First-principles data

[HSE06 on r2SCAN geometries] amorphous InGaZnO4 quenched at 3 K/ps, O atom (neighbours Ga at 1.83 Å (which has 3 O), Zn at 1.92 Å (4 O), In at 2.08 Å (5 O); 2.78 Å from the defect) at an O vacancy (charge +1; the missing O was bonded to 2 Ga and 1 Zn; nearest metals Ga at 1.6 Å, Zn at 1.7 Å, Ga at 2.1 Å, Zn at 3.6 Å and Zn at 3.6 Å) (remark: a learned potential made the glass; this form is never the stable one in HSE06): net s spin on the atom (in its PAW sphere) = 0.004 electrons, net p spin on the atom (in its PAW sphere) = 0.043 electrons